Computed values

Calculations on the reaction O-Zr(C5H5)(NMe2)2* + H2 → O-ZrH(C5H5)(NMe2)* + HNMe2 (co-reactant's ligand exchange; following O-H* + ZrCp(NMe2)3 → O-Zr(C5H5)(NMe2)2* + HNMe2; the grafted Zr is bonded to one O of the surface) on α-cristobalite SiO2(101) with 4.9 single silanols per nm² (1.63 nm² cell) with RPBE//r2SCAN+rVV10 (remark: r2SCAN+rVV10 missed its lab check on barriers; other bonds change too) yield a ΔE‡_rev (adsorbed products → TS) of 0.92 eV. With RPBE, we obtain for a regular Al–O bond near the Al2O3/As-terminated In0.5Ga0.5As(001) interface (1.0 Å into the amorphous Al2O3 from interface 1, the upper As-terminated (001) face of In0.5Ga0.5As against Al2O3, total charge 0, reaction: Al-O + HCl → Al-Cl + H-O) (remark: one path at one site in one model; the bonds that change differ from those named; an end point may not be fully relaxed; more than one step, with one saddle converged; not checked against measurements) a reverse barrier of 1.80 eV. Calculations on the etch step *OH + *OH → *O + H2O(g) (H2O forming from OH and a neighbouring OH; once the site has reacted with 2 HBr) on bare hexagonal La2O3(0001) (1.20 nm² cell) with rev-vdW-DF2//r2SCAN+rVV10 (remark: not checked against measurements; the initial surface may have a lower form; the product is barely a minimum) yield a ΔE‡_rev (adsorbed products → TS) of 0.01 eV. Calculations on O vacancy in the vicinity of the a-SiO2/a-Hf0.5Zr0.5O2 interface (1.9 Å into the amorphous Hf0.5Zr0.5O2 from interface 1, total charge +1, reaction: H in the O vacancy → the vacancy + H on a nearby anion) with DFT-r2SCAN (remark: one path at one site in one model; the products have a lower arrangement; not checked against measurements) yield a reverse barrier of 0.35 eV and an E_FS − E_IS of 2.48 eV. Calculations on the etch step (*Si)(*SiH)2SiH + H2O(g) + H2O(g) → (*SiH)2SiH(OH) + *SiH + H2O(g) (H2O breaking the Si-Si back bond, with a second H2O as the proton's relay) on Si(110), with one H on each top Si atom (1.25 nm² cell) with r2SCAN+rVV10 (remark: this method missed its lab check on barriers; a higher saddle may lie on the way; a lower path may exist; the saddle covers only a later part of the step; the saddle covers only part of the step) yield a ΔE‡_rev (adsorbed products → TS) of 1.80 eV. With r2SCAN+rVV10, we obtain for the reaction O-H* + ZrCp(NMe2)3 → O-Zr(NMe2)3* + CpH (first ligand exchange) on hydroxylated monoclinic ZrO2(-111), with 4.5 bridging OH per nm² (1.33 nm² cell) (remark: this method missed its lab check on barriers; a higher saddle may lie on the way; the saddle covers only a later part of the step; the saddle covers only part of the step) a ΔE‡_rev (adsorbed products) of 0.69 eV. With r2SCAN+rVV10, we obtain for the reaction H2O(g) → OH* + H* (dissociative adsorption) at two neighbouring top atoms (bare C and bare C) on diamond (111) face with all other surface sites capped by H atoms (surface cell area 0.88 nm²) (remark: this method missed its lab check on barriers; a spin crossing wasn't calculated) a reverse barrier of 3.50 eV. With RPBE, we obtain for a near-interface Ge dangling-bond defect backed by one Ge and two Si at SiO2 on relaxed Si0.5Ge0.5(001) (1.4 Å into the Si0.5Ge0.5 from interface 1, total charge 0, reaction: Ge-Cl + H2O → Ge-OH + HCl) (remark: one path at one site in one model; an end point may not be fully relaxed; the climb out of an intermediate well exceeds this barrier; more than one step, with one saddle converged; not checked against measurements) a reverse barrier of 0.09 eV. With HSE06-D3(BJ)//r2SCAN+rVV10, we obtain for the reaction Ga(CH3)3(g) → Ga(CH3)2* + CH3* (dissociative adsorption) at two atoms of one trimer (bare As and bare As) on bare (111)B face of InAs reconstructed with 2×2 periodicity (surface cell area 1.92 nm²) (remark: r2SCAN+rVV10 missed its lab check on barriers; other bonds change too) a reverse barrier of 0.77 eV. Calculations on the reaction O-InEt2* + H2O → O-InEt(OH)* + C2H6 (co-reactant's ligand exchange; following O-H* + InEt3 → O-InEt2* + C2H6; the grafted In is bonded to one O and two OH of the surface) on hydroxylated β-Ga2O3 substrate, (010) face, OH site density 5.8 nm^-2 (terminal) and 5.8 nm^-2 (bridging) (surface cell area 1.37 nm²) with HSE06-D3(BJ)//r2SCAN+rVV10 (remark: r2SCAN+rVV10 missed its lab check on barriers; a higher saddle may lie on the way; a lower path may exist; the saddle covers only a later part of the step; the saddle covers only part of the step) yield a ΔE‡_rev (adsorbed products) of 1.53 eV. Calculations on O vacancy in the vicinity of the a-HfO2/a-La2O3 interface (1.3 Å into the amorphous HfO2 from interface 1, total charge +1, reaction: H in the O vacancy → the vacancy + H on a nearby anion) with DFT-r2SCAN (remark: one path at one site in one model; the products have a lower arrangement; not checked against measurements) yield a reverse barrier of 0.42 eV and an E_FS − E_IS of 2.07 eV. With r2SCAN+rVV10, we obtain for a Si dangling bond (backed by three Si, a centre of the Pb family) near the interface of SiO2 layer on Si(001) (0.9 Å into the Si from interface 1, total charge 0, reaction: Si-H + H2O → Si-OH + H2) (remark: one path at one site in one model; not checked against measurements) a reverse barrier of 1.97 eV. Calculations on a threefold-coordinated Si atom with one dangling bond and three Si neighbours, near the interface between HfSiO4 and Si(001) (0.5 Å into the Si from interface 2, the lower (001) face of Si against HfSiO4, total charge 0, reaction: Si-Cl + H2O → Si-OH + HCl) with RPBE (remark: one path at one site in one model; the climb out of an intermediate well exceeds this barrier; more than one step, with one saddle converged; not checked against measurements) yield a reverse barrier of 0.10 eV. Calculations on the ligand transfer F* + Sn(acac)2 → acac* + SnF(acac), which hands acac to a top Sn atom (originally bonded to 6 F) on SnF4(001) (surface unit cell of 1.65 nm²) with rev-vdW-DF2//r2SCAN+rVV10 (remark: r2SCAN+rVV10 missed its lab check on barriers; a higher saddle may lie on the way; the saddle covers only a later part of the step; the saddle covers only part of the step) yield a barrier for the reverse step, starting from the adsorbed products of 0.07 eV. With HSE06-D3(BJ)//r2SCAN+rVV10 with a ωB97M-V cluster correction, we obtain for the etch step (*Ge)(*GeH)2Ge• + BCl3(g) → (*Ge)(*GeH)2GeCl + BCl2(g) (the dangling bond taking Cl from BCl3) on H-terminated Ge(110) (one H per surface Ge atom) (1.36 nm² supercell) (remark: r2SCAN+rVV10 missed its lab check on barriers; semilocal DFT tends to lower or remove radicals' barriers; the product is barely a minimum) a ΔE‡_rev (adsorbed products → TS) of 0.04 eV. Calculations on the etch step *InCl2 + Cl2(g) → *InCl2-Cl + Cl (on 1 P), where Cl is shared with In (Cl2 splitting its Cl-Cl bond; once the site has reacted with 2 Cl2) on bare InP(110) (1.47 nm² cell) with ωB97M-V//r2SCAN+rVV10 (remark: not checked against measurements; a barrierless path may exist; a higher saddle may lie on the way; a lower path may exist; the reference surface relaxed to a lower form; the saddle covers only a later part of the step; the saddle covers only part of the step) yield a reverse barrier of 0.22 eV.